A (11-20)-oriented surface of Sr2BiI (R-3m, no. 166) (4.9 Å film) was studied in GGA-PBEsol, where its conduction band minimum below the vacuum level equals 2.7 eV.